DFT results

We ran PBEsol on orthorhombic Mn2Co3Si (space group Cmmm, orthorhombic) (biaxial ε∥ = -3%, (001) plane) and found that its first-shell Mn bond distance (max.) is 2.883 Å and its lattice strain Δd/d0 of the (001) planes is 3.657 %.
We ran PBEsol on orthorhombic MnCo3Pd (space group Imm2, orthorhombic) (remark: doubtful) and found that its first-shell Mn bond distance (max.) is 2.584 Å.